Simulation summary

Q: What does optB88-vdW//r²SCAN+rVV10 give for the reaction MoCl5 → MoCl4* + Cl* at a full inhibitor layer of phenylphosphonic acid (bound by PhPO3H2 → PC6H6O3* + ½ H2; 2.0 per nm²), less one molecule per cell, on bare (110) face of tungsten (1.48 nm² cell) (remark: not checked against measurements; other bonds change too)?
A: The reaction energy before product desorption, relative to the separated reactants is -6.36 eV.

Task: estimate the optB88-vdW//r²SCAN+rVV10 result for the reaction O-H* + CoCp(CO)2 → O-Co(CO)2* + CpH (CoCp(CO)2 = dicarbonyl(cyclopentadienyl)cobalt) on O-terminated TiN(111) with 1 ML O on the sites of the next N layer and H on 1/3 of the O atoms (0.93 nm² cell) (remark: not checked against measurements; a structure isn't fully relaxed).
Answer: reaction energy before product desorption, relative to the separated reactants -0.19 eV and E_des of the gaseous product 1.02 eV